| Crystal | System | Functional | Remark | Energy of reaction (final minus initial state) [eV] |
|---|---|---|---|---|
| near-interface oxygen vacancy in a-SiO2/a-InGaZnO4 | 0.8 Å into the amorphous InGaZnO4 from interface 1, total charge 0, reaction: among the atoms of the O vacancy + H2, a step that breaks Ga-H, In-O, In-O, In-Si and O-H and forms Ga-H, In-O, In-O and Si-H | RPBE | one path at one site in one model; not checked against measurements | -0.11 |
| Si•(O₂Si) dangling bond near the Si(110)/SiO2 boundary | 1.4 Å into the amorphous SiO2 from interface 1, total charge 0, reaction: Si-H → H in one of that atom's back bonds | r2SCAN | one path at one site in one model; the bonds that change differ from those named; the same calculation in HSE06 missed its lab check | 1.79 |
| Ga dangling bond back-bonded to three N atoms near the SiO2/GaN(1-100) interface | 0.7 Å into the GaN from interface 1, total charge 0, reaction: Ga• + H2 → Ga-H + H | r2SCAN | one path at one site in one model; the end was held apart, and is no minimum; not checked against measurements | 0.94 |
| normal C-C bond near the interface between SiO2 and the polar faces of 4H-SiC (model 4) | 1.1 Å into the 4H-SiC from interface 1, the Si face, (0001), of 4H-SiC against SiO2, total charge +1, reaction: among the atoms of C-H-C, a step that breaks C-H and forms C-C and O-H | HSE06 | one path at one site in one model; the products have a lower arrangement; not checked against measurements | 0.02 |
| threefold-coordinated Ge atom with one dangling bond and three Ge neighbours, near the interface between GeO2 and Ge(001) | 0.9 Å into the Ge from interface 1, total charge 0, reaction: Ge• + HF → Ge-F + H | r2SCAN+rVV10 | one path at one site in one model; may include a change elsewhere in the stack; the end is hardly a minimum; not checked against measurements | 1.83 |
| a regular Al-O bond near the interface of Al2O3 on GaN(0001) | 1.6 Å into the amorphous Al2O3 from interface 1, the Ga face, (0001), of GaN against Al2O3, total charge 0, reaction: among the atoms of Al-O + H2, a step that breaks Ga-O, O-Al and H-H and forms Ga-H and O-H | HSE06 | one path at one site in one model; not checked against measurements | 0.39 |
| V_O near the interface of HfO2/SiO2 on Si0.75Ge0.25(001) pseudomorphically strained to Si | 2.6 Å into the amorphous SiO2 from interface 1, the upper (001) face of Si0.75Ge0.25 against SiO2, total charge 0, reaction: among the atoms of Si-Si + H2, a step that breaks H-H and forms Hf-O, Si-H and Si-H | r2SCAN | one path at one site in one model; the reactants have a lower arrangement; not checked against measurements | -2.37 |
| a regular Si-N bond near the interface of Si3N4 on the polar faces of GaN | 1.1 Å into the amorphous Si3N4 from interface 2, the N face, (000-1), of GaN against Si3N4, total charge 0, reaction: Si-N + H2O → Si-OH + H-N | HSE06 | one path at one site in one model; the bonds that change differ from those named; an end point may not be fully relaxed; may include a change elsewhere in the stack; the path dips below its end; not checked against measurements | -0.18 |
| regular network Zn-O bond near the interface of a-InGaZn4O7 with an a-HfO2 overlayer | 1.9 Å into the amorphous InGaZn4O7 from interface 2, total charge 0, reaction: among the atoms of Zn-O + HF, a step that breaks Zn-O, Zn-F, O-Hf, Hf-O and O-H and forms Zn-F, O-Hf, O-H and Hf-O | RPBE | one path at one site in one model; may include a change elsewhere in the stack; an end point may not be fully relaxed; not checked against measurements | 0.38 |
| threefold-coordinated Si atom bonded to two Si and one O, close to the HfO2/Si(001) interface | 0.4 Å into the Si from interface 1, the upper (001) face of Si against HfO2, total charge +1, reaction: Si-H + H on an anion → bare Si + H2 | r2SCAN | one path at one site in one model; the end was held apart, and is no minimum; the same calculation in HSE06 missed its lab check | 2.21 |
| AsGaIn≡As• defect near the interface of Al2O3 on As-ended In0.5Ga0.5As(001) | 1.4 Å into the In0.5Ga0.5As from interface 2, the lower As-terminated (001) face of In0.5Ga0.5As against Al2O3, total charge 0, reaction: among the atoms of As• + H2O, a step that breaks O-H and forms As-H | RPBE | one path at one site in one model; the reactants have a lower arrangement; not checked against measurements | -0.09 |
| regular network Al-O bond near the interface of a-InGaZn4O7 with an a-Al2O3 overlayer | 2.9 Å into the amorphous Al2O3 from interface 1, total charge 0, reaction: Al-O + H2O → Al-OH + H-O | r2SCAN+rVV10 | one path at one site in one model; the bonds that change differ from those named; not checked against measurements | 0.45 |
| an O vacancy near the interface of amorphous Al2O3 on amorphous In3GaZn2O8 | 1.4 Å into the amorphous Al2O3 from interface 2, total charge +2, reaction: H in the O vacancy + H on a nearby anion → the vacancy + H2 | HSE06 | one path at one site in one model; the reactants have a lower arrangement; the products have a lower arrangement; not checked against measurements | 0.80 |
| near-interface oxygen vacancy in a-HfO2/a-InGa3Zn2O8 | 5.5 Å into the amorphous HfO2 from interface 2, total charge 0, reaction: the O vacancy + H2 → 2 H on its cations | r2SCAN | one path at one site in one model; the start was held apart, and is no minimum; the H2 is bound to the site; may include a change elsewhere in the stack; not checked against measurements | -2.13 |
| regular network Ga-O bond near the interface of a-InGaZnO4 with an a-HfO2 overlayer | 1.4 Å into the amorphous InGaZnO4 from interface 2, total charge 0, reaction: among the atoms of Ga-O + H2, a step that breaks Ga-O and H-H and forms Ga-O, In-H, Zn-O and O-H | HISS | one path at one site in one model; not checked against measurements | -0.18 |
| a Si dangling bond (backed by two N and one O) near the interface of Si2N2O on Si(001) | 3.4 Å into the amorphous Si2N2O from interface 2, total charge 0, reaction: Si-F + H2O → Si-OH + HF | RPBE | one path at one site in one model; the end differs between HSE06 and r2SCAN; not checked against measurements | 1.53 |
| 2Si+1Al-backed N dangling-bond trap near Si3N4 on polar-face Al0.25Ga0.75N | 1.2 Å into the amorphous Si3N4 from interface 1, the metal face, (0001), of Al0.25Ga0.75N against Si3N4, total charge 0, reaction: N• + H2 → N-H + H | HISS | one path at one site in one model; the released atom ends up bonded, not free; an end point may not be fully relaxed; the start is hardly a minimum; the path dips below its end; not checked against measurements | -0.78 |
| normal O site near the interface of an amorphous Al2O3 film on amorphous InGaZnO4 | 3.9 Å into the amorphous InGaZnO4 from interface 2, total charge +1, reaction: O-H → H on another O, sought towards the channel's middle | r2SCAN | one path at one site in one model; may include a change elsewhere in the stack; the reactants have a lower arrangement; the products have a lower arrangement; not checked against measurements | -0.57 |
| a Si dangling bond (backed by three Si) near the interface of Al2O3 on Si(001) | 0.5 Å into the Si from interface 2, the lower (001) face of Si against Al2O3, total charge 0, reaction: Si• + HF → Si-F + H | LC-ωPBE | one path at one site in one model; the released atom ends up bonded, not free; an end point may not be fully relaxed; the path dips below its start; the path dips below its end; the products have a lower arrangement; not checked against measurements | -0.11 |
| an O vacancy near the interface of Si4O5N2 on Si(001) | 0.3 Å into the amorphous Si4O5N2 from interface 1, total charge +1, reaction: Si-H-Si → Si-Si + H on a nearby anion | HISS | one path at one site in one model; an end point may not be fully relaxed; the path dips below its start; the products have a lower arrangement; not checked against measurements | 1.28 |
| SiO2 on Si0.75Ge0.25(001) with the in-plane lattice parameter of the Si0.75Ge0.25 fixed to that of Si | Si dangling bond (backed by two Si and one Ge, a model of the Pb1 centre) near the interface, 1.0 Å into the Si0.75Ge0.25 from interface 1, total charge 0, reaction: Si-H + HF → Si-F + H2 | r2SCAN | one path at one site in one model; the reactants have a lower arrangement; the products have a lower arrangement; not checked against measurements | 0.02 |
| near-interface oxygen vacancy in a-ZrO2/a-Al2O3 | 1.8 Å into the amorphous ZrO2 from interface 1, total charge +1, reaction: H in the O vacancy → the vacancy + H on a nearby anion | HSE06 | one path at one site in one model; an end point may not be fully relaxed; the path dips below its start; the products have a lower arrangement; not checked against measurements | 2.92 |
| V_O near the interface of m-HfO2 (001) over amorphous SiO2 | 2.2 Å into the amorphous SiO2 from interface 1, total charge 0, reaction: among the atoms of Si-Si + HF, a step that breaks Hf-F, O-Si, Si-F, Si-O and Si-H and forms Si-H and Si-F | r2SCAN+rVV10 | one path at one site in one model; not checked against measurements | 1.83 |
| regular Hf-O bond near the interface of HfO2/nitrided SiO2 on Si(001) | 1.1 Å into the amorphous SiO2 from interface 2, the first interface of SiO2 with HfO2, total charge 0, reaction: Hf-O + H2O → Hf-OH + H-O | HISS | one path at one site in one model; the end is hardly a minimum; not checked against measurements | 2.18 |